First-principles data

1. Zr₄PtCu (P4/mmm), neutral vacant Zr site (14-fold site), 24-atom cell: r2SCAN near-Fermi-level density of states (DOS, window half-width ≈ 0.4 eV) 0.824 states/eV per atom